Simulation summary

La<sub>2</sub>Cu<sub>3</sub>AuAs<sub>4</sub> (space group No. 115), neutral La vacancy (VLa), relative to the pure elements, supercell of 40 atoms / vdW-DF2 (remark: doubtful: it includes the strain energy of another functional's geometry) / defect formation energy 2.26 eV
Rh5Cu (space group C2/m) / MACE-MPA-0 (machine-learned potential) / energy of formation 0.04 eV/atom